Calculated properties

tristrontium tellurate (I41/a, no. 88) was studied in HSE06, where its computed E_gap equals 5.16 eV.
InGa12AlN14 (P3, no. 143) was studied in strained cells' stresses (r2SCAN), where its P-wave modulus M as provided to AMSET equals 338 GPa.
Within Meep, on r2SCAN with the gap of HSE06, Ni3GaO7 (P-1) (gap: HSE06, wavelength: 365, period: 100, width: 30, height: 150) is found to have an extinction ratio of the wire-grid polariser at a wavelength of 365 nm of 16.8 dB and a wire-grid transmittance T at λ = 365 nm of 73 %.
Within a learned potential, quasi-harmonic to first order, on a structure that the potential relaxed and DFT didn't, Sc2ZrS5 (C2/m) is found to have an orientationally averaged coefficient of linear thermal expansion α at 300 K from a machine-learned interatomic potential of 10.1 10⁻⁶/K, a mean αL (ML potential, 300–1000 K) of 10.8 10⁻⁶/K, a Grüneisen γ (300 K, ML potential) of 0.83 and a thermal pressure coefficient αK_T at 300 K (MLIP) of 1.43 MPa/K.